{"compound": "divanadium trisulfide", "space_group": "R-3c, No. 167", "system": "(10-11) surface, 4.6-Å-thick slab", "method": "hybrid DFT (HSE06)", "remark": "doubtful", "E_vac − E_CBM [eV]": 4.92}